First-principles data

According to PET-MAD-S 1.6 (machine-learned potential), ordered Sn$_{0.5}$Si$_{0.5}$P (I$\bar{4}$2d) has an elastic stiffness c11 of 103.3 GPa, an elastic stiffness c12 of 55.69 GPa, an elastic stiffness c13 of 31.70 GPa, an elastic stiffness c33 of 49.89 GPa and an elastic stiffness c44 of 21.34 GPa. According to GGA-PBEsol, LiBeP (P$\bar{6}$m2) (remark: doubtful: the cell is unstable against strain in DFT) has an elastic stiffness c11 of 34.56 GPa, an elastic stiffness c12 of 223.7 GPa, an elastic stiffness c13 of -15.08 GPa, an elastic stiffness c33 of 161.2 GPa and an elastic stiffness c44 of -32.55 GPa. According to MACE-MPA-0 (machine-learned potential), Cu$_3$Ir$_4$Pb$_2$ (P$\bar{3}$m1) has an elastic stiffness c11 of 243.3 GPa, an elastic stiffness c12 of 172.0 GPa, an elastic stiffness c13 of 139.9 GPa, an elastic stiffness c33 of 243.8 GPa and an elastic stiffness c44 of -23.08 GPa. According to GGA-PBEsol, AgCoPd2As2 (P-4m2) (remark: doubtful: the cell is unstable against strain in DFT) has an elastic stiffness c11 of 162.5 GPa, an elastic stiffness c12 of 138.4 GPa, an elastic stiffness c13 of 123.1 GPa, an elastic stiffness c33 of 232.8 GPa and an elastic stiffness c44 of -99.03 GPa. According to r²SCAN, InAlGe2 (P4/mmm) (remark: doubtful: the cell is unstable against strain in DFT) has an elastic stiffness c11 of 24.02 GPa, an elastic stiffness c12 of 69.27 GPa, an elastic stiffness c13 of 34.10 GPa, an elastic stiffness c33 of 48.04 GPa and an elastic stiffness c44 of 12.13 GPa. According to GGA-PBEsol, CaMg3Zn (I4mm) (remark: doubtful: the cell is unstable against strain in DFT) has an elastic stiffness c11 of 19.54 GPa, an elastic stiffness c12 of 48.37 GPa, an elastic stiffness c13 of 31.09 GPa, an elastic stiffness c33 of 47.51 GPa and an elastic stiffness c44 of 22.19 GPa. At the SevenNet-0 (machine-learned potential) level, Ba$_2$Rh$_2$Ga (R$\bar{3}$m) shows an elastic stiffness c11 of 57.34 GPa, an elastic stiffness c12 of 20.30 GPa, an elastic stiffness c13 of -0.11 GPa, an elastic stiffness c33 of -0.33 GPa and an elastic stiffness c44 of 0.00 GPa. At the GGA-PBEsol level, Li$_2$GaF$_5$ (P4/mmm) (remark: doubtful: the cell is unstable against strain in DFT) shows an elastic stiffness c11 of 64.44 GPa, an elastic stiffness c12 of 5.45 GPa, an elastic stiffness c13 of 5.58 GPa, an elastic stiffness c33 of 156.7 GPa and an elastic stiffness c44 of -89.73 GPa. According to MACE-MPA-0 (machine-learned potential), V$_6$AlZn (Pm$\bar{3}$) (remark: doubtful: the cell is unstable against strain in DFT) has an elastic stiffness c11 of 76.92 GPa, an elastic stiffness c12 of 142.3 GPa and an elastic stiffness c44 of 23.48 GPa. According to MACE-MPA-0 (machine-learned potential), TaAg$_2$Ga$_3$ (P4mm) (remark: doubtful: the cell is unstable against strain in DFT) has an elastic stiffness c11 of 137.4 GPa, an elastic stiffness c12 of 51.89 GPa, an elastic stiffness c13 of 54.71 GPa, an elastic stiffness c33 of 78.92 GPa and an elastic stiffness c44 of -35.57 GPa. At the MACE-MPA-0 (machine-learned potential) level, TiRhCuPb (F-43m) (remark: doubtful: the cell is unstable against strain in DFT) shows an elastic stiffness c11 of 132.2 GPa, an elastic stiffness c12 of 139.7 GPa and an elastic stiffness c44 of 35.26 GPa. According to SevenNet-l3i5 (machine-learned potential), Cu$_3$Zn$_2$Sb (P$\bar{3}$m1) has an elastic stiffness c11 of 141.1 GPa, an elastic stiffness c12 of 107.5 GPa, an elastic stiffness c13 of 72.66 GPa, an elastic stiffness c33 of 108.5 GPa and an elastic stiffness c44 of 4.67 GPa. At the GGA-PBEsol level, CsRb$_2$PF$_6$ (R3) shows an elastic stiffness c11 of 20.00 GPa, an elastic stiffness c12 of 21.53 GPa, an elastic stiffness c13 of 7.88 GPa, an elastic stiffness c33 of 19.18 GPa and an elastic stiffness c44 of 4.33 GPa. At the PET-MAD-S 1.6 (machine-learned potential) level, AgAu$_5$Sn$_2$ (I4/mmm) shows an elastic stiffness c11 of 96.06 GPa, an elastic stiffness c12 of 105.2 GPa, an elastic stiffness c13 of 97.65 GPa, an elastic stiffness c33 of 122.2 GPa and an elastic stiffness c44 of 9.04 GPa. At the GGA-PBEsol level, FrBiN2 (Fd-3m) shows an elastic stiffness c11 of 39.90 GPa, an elastic stiffness c12 of 40.04 GPa and an elastic stiffness c44 of 21.02 GPa. According to GFN1-xTB (tight binding), InB$_4$P$_3$As$_2$ (I$\bar{4}$m2) has an elastic stiffness c11 of 240.4 GPa, an elastic stiffness c12 of 29.10 GPa, an elastic stiffness c13 of 73.35 GPa, an elastic stiffness c33 of 252.8 GPa and an elastic stiffness c44 of -343.7 GPa. According to PET-OMat-S (machine-learned potential), TaCuNi (P6$_3$/mmc) (remark: doubtful: the cell is unstable against strain in DFT) has an elastic stiffness c11 of 223.4 GPa, an elastic stiffness c12 of 223.6 GPa, an elastic stiffness c13 of 115.2 GPa, an elastic stiffness c33 of 312.0 GPa and an elastic stiffness c44 of 38.68 GPa. At the GGA-PBEsol level, Ru$_2$Co$_2$PtNi (P4/mmm) (remark: doubtful: the cell is unstable against strain in DFT) shows an elastic stiffness c11 of 184.6 GPa, an elastic stiffness c12 of 356.1 GPa, an elastic stiffness c13 of 215.0 GPa, an elastic stiffness c33 of 365.5 GPa and an elastic stiffness c44 of 148.6 GPa. At the PET-MAD-S 1.6 (machine-learned potential) level, ZrW$_3$Ge$_2$ (I4mm) (remark: doubtful: it relaxed to a cell whose proportions differ from the given one's by over 8%) shows an elastic stiffness c11 of 150.7 GPa, an elastic stiffness c12 of 225.0 GPa, an elastic stiffness c13 of 149.4 GPa, an elastic stiffness c33 of 350.2 GPa and an elastic stiffness c44 of 53.77 GPa. At the BLYP+U level, Be$_3$PbS$_3$Se (P3m1) shows an elastic stiffness c11 of 111.1 GPa, an elastic stiffness c12 of 32.69 GPa, an elastic stiffness c13 of 25.83 GPa, an elastic stiffness c33 of 104.0 GPa and an elastic stiffness c44 of -211.2 GPa. At the GGA-PBEsol level, TaGe (P$\bar{6}$m2) (remark: doubtful: the cell is unstable against strain in DFT) shows an elastic stiffness c11 of 163.0 GPa, an elastic stiffness c12 of 206.5 GPa, an elastic stiffness c13 of 156.8 GPa, an elastic stiffness c33 of 326.4 GPa and an elastic stiffness c44 of 126.8 GPa. According to SevenNet-0 (machine-learned potential), IrBaBr₆ (#166) (remark: doubtful: it relaxed to a cell whose proportions differ from the given one's by over 8%) has an elastic stiffness c11 of 7.46 GPa, an elastic stiffness c12 of 7.20 GPa, an elastic stiffness c13 of 13.19 GPa, an elastic stiffness c33 of 49.47 GPa and an elastic stiffness c44 of 8.00 GPa. At the SevenNet-0 (machine-learned potential) level, Cs2Rb2OI2 (I4/mmm) shows an elastic stiffness c11 of 19.54 GPa, an elastic stiffness c12 of 5.89 GPa, an elastic stiffness c13 of 3.72 GPa, an elastic stiffness c33 of 13.53 GPa, an elastic stiffness c44 of 0.05 GPa and a highest Γ-point phonon frequency of the simulation cell of 169.3 cm⁻¹. According to PET-MAD-S 1.6 (machine-learned potential), LiAlS$_2$ (R$\bar{3}$m) (remark: doubtful: the cell is unstable against strain in DFT) has an elastic stiffness c11 of 112.0 GPa, an elastic stiffness c12 of 26.46 GPa, an elastic stiffness c13 of 15.01 GPa, an elastic stiffness c33 of 181.7 GPa and an elastic stiffness c44 of -17.43 GPa. At the HSE level, ScZrGe4 (F-43m) (remark: doubtful: the cell is unstable against strain in DFT) shows an elastic stiffness c11 of 13.71 GPa, an elastic stiffness c12 of 118.9 GPa and an elastic stiffness c44 of -16.30 GPa. According to GGA-PBEsol, Sr3Sb2O8 (R-3m) (remark: doubtful: the cell is unstable against strain in DFT) has an elastic stiffness c11 of 110.0 GPa, an elastic stiffness c12 of 45.18 GPa, an elastic stiffness c13 of 66.70 GPa, an elastic stiffness c33 of 216.2 GPa and an elastic stiffness c44 of -31.35 GPa. According to optB86b-vdW, Na$_2$LiSbS$_4$ (P$\bar{4}$2m) has an elastic stiffness c11 of 21.04 GPa, an elastic stiffness c12 of 2.72 GPa, an elastic stiffness c13 of 2.44 GPa, an elastic stiffness c33 of 20.09 GPa and an elastic stiffness c44 of 0.21 GPa. At the HSE level, InB5P4As2 (P3m1) (remark: doubtful: the cell is unstable against strain in DFT) shows an elastic stiffness c11 of 282.5 GPa, an elastic stiffness c12 of 63.88 GPa, an elastic stiffness c13 of 7.52 GPa, an elastic stiffness c33 of 60.60 GPa and an elastic stiffness c44 of -8.48 GPa. According to PET-OMat-S (machine-learned potential), Ti$_2$Nb$_2$Ru (I4/mmm) has an elastic stiffness c11 of 226.1 GPa, an elastic stiffness c12 of 126.7 GPa, an elastic stiffness c13 of 133.2 GPa, an elastic stiffness c33 of 231.2 GPa and an elastic stiffness c44 of -10.26 GPa. According to PET-OMat-S (machine-learned potential), InB$_3$N$_3$P (R3m) (remark: doubtful: the cell is unstable against strain in DFT) has an elastic stiffness c11 of 170.9 GPa, an elastic stiffness c12 of 246.0 GPa, an elastic stiffness c13 of 92.74 GPa, an elastic stiffness c33 of 516.9 GPa and an elastic stiffness c44 of 71.14 GPa. At the vdW-DF2 level, PdV (Pm-3m) (remark: doubtful: the cell is unstable against strain in DFT) shows an elastic stiffness c11 of 105.4 GPa, an elastic stiffness c12 of 137.1 GPa and an elastic stiffness c44 of 70.19 GPa. According to SevenNet-l3i5 (machine-learned potential), Ga2SSe2 (I41md) has an elastic stiffness c11 of 52.03 GPa, an elastic stiffness c12 of 14.81 GPa, an elastic stiffness c13 of 9.37 GPa, an elastic stiffness c33 of 40.62 GPa, an elastic stiffness c44 of 13.86 GPa and a highest Γ-point phonon frequency of the simulation cell of 362.0 cm⁻¹.